Simulation summary

Q: What does GGA-PBE give for Mn2RhNiAs2 (manganese rhodium nickel arsenide) (space group Pm)?
A: The average volume per atom is 14.1 Å3/atom.

Task: estimate the r²SCAN result for Ge3Si3N8 (space group Imm2) (+2.25% biaxial strain in the (100) plane, other dimensions held).
Answer: hole effective mass mh* harmonically averaged over directions 0.771 m₀, E_strained − E_unstrained 19.14 meV/atom and average in-plane normal stress (+ tensile, − compressive) 14.83 GPa

Task: estimate the r2SCAN+D4 result for GaAl7N8 (space group Pmm2) (+1.5% uniaxial strain along [001]).
Answer: average volume per atom 10.5 Å3/atom

Q: What does LDA give for ZrTi3Si4 (space group Pmmm)?
A: The average DOS within approximately ±0.2 eV of the Fermi level is 0.577 states/eV per atom.

Q: What does GLLB-SC give for alpha-WO3 (space group P4/nmm) (under +3% shear between [001] and [110])?
A: The computed minimum vertical band gap is 2.089 eV.
Measurements on unstrained WO3 (P21/c) find a smallest direct gap of 3.5 eV (direct optical gap, photoelectrochemical).

Q: What does GGA-PBEsol give for Pb2ZrSnO6 (lead zirconium tin oxide) (space group P4mm) (cell parameters taken from Pb2ZrTiO6)?
A: The mean nearest-neighbour distance is 2.107 Å and the Sn-site bond length averaged over the 5 nearest neighbours is 2.005 Å.

Q: What does r²SCAN give for thortveitite-type Mg2As2O7?
A: The hole effective mass mh* harmonically averaged over directions is 1.416 m₀.

Task: estimate the GGA-PBE result for ScIn2GaN4 (scandium indium gallium nitride) (space group Cmmm) (+0.75% uniaxial strain parallel to [001]).
Answer: maximum first-shell N–neighbour separation r_max 2.394 Å and mean lateral strain ε_lat -0.232 %